| crystal | space group | system | functional | remark | result |
|---|---|---|---|---|---|
| Ga2AlB2As5 | R3m | - | HSE06 | - | theoretical largest gap near E$_F$ 0.921 eV; theoretical occupied-unoccupied gap 0.921 eV |
| CoSb2-type iridium pernitride | - | Te atom occupying an Ir lattice site, 1 of 16 replaced | HSE06 | doubtful: a hybrid seldom loses a moment, so this one has probably kept a false state from its start | theoretical largest gap near E$_F$ 0.703 eV; theoretical occupied-unoccupied gap 0.000 eV; net spin magnetization integrated over the cell 0.000 μB; maximum local spin moment 0.000 μB |